Calculated properties

Formula  System  Method  Force pulling the OH back (at 7.74 fs) [eV/Å]  Force pulling the OH back (at 16.45 fs) [eV/Å]  Force pulling the OH back (at 25.45 fs) [eV/Å]  Force pulling the OH back (at 37.45 fs) [eV/Å]  Force pulling the OH back (at 50.95 fs) [eV/Å]
hydroxylated wurtzite ZnO(0001), with 5.6 bridging OH per nm²  recoil ejection of OH from the surface, kick along the outward normal to the group OH as a whole, which has 3 O-Zn bonds to the surface and whose O lies 0.96 Å below the highest atom, 1.08 nm² cell at 0 K, one trajectory after a recoil of 4.499 eV  r2SCAN molecular dynamics  2.06  1.99  1.39  0.96  0.45